Task: estimate the r2SCAN meta-GGA result for V8C3N2 in C2/m.
Answer: elastic stiffness C11 452 GPa, elastic stiffness C12 114 GPa, elastic stiffness C13 150 GPa, elastic stiffness C22 442 GPa, elastic stiffness C23 157 GPa and elastic stiffness C33 417 GPa

Q: What does r2SCAN meta-GGA give for YBi2O4Cl in P4/mmm?
A: The average electron effective mass is 0.29 m₀.

Q: What does r2SCAN meta-GGA give for Ca2AgIn7 in P-4m2?
A: The dNN(In–In) is 2.76 angstrom, the shortest Ag–In bond length is 2.86 angstrom and the shortest Ca–In bond length is 3.49 angstrom.

Task: estimate the r2SCAN meta-GGA result for V5Ru6Pt in Immm.
Answer: total magnetic moment per atom 0.00 μB/atom